{"formula": "the reaction CH3NHC* → CH2NHC* + H* on Ir(111)", "xc": "rev-vdW-DF2", "breaking C-H bond distance at the TS [Å]": 1.79, "TS imaginary mode frequency with a frozen slab (absolute value) [cm^-1]": 534, "Q_ads^TS (Bader, net) [e]": -0.10, "ZPE correction to the forward barrier [eV]": -0.13}
{"formula": "cyclo[CH(O)CH2CH2CHCHCH]* → cyclo[CCH(O)CH2CH2CHCH]* + H* on Ru(10-11)", "xc": "rev-vdW-DF2", "breaking C-H bond distance at the TS [Å]": 1.60, "TS imaginary mode frequency with a frozen slab (absolute value) [cm^-1]": 862, "Q_ads^TS (Bader, net) [e]": -0.98, "ZPE correction to the forward barrier [eV]": -0.21}